DFT results

TaNO (C2/m), +1.6% uniaxial strain along [100], other dimensions held
functional: DFT-PBEsol
remark: doubtful
mean electron mass: 0.83 electron masses

HfSiO4 (P21)
functional: DFT-PBEsol
mean electron mass: 1.19 electron masses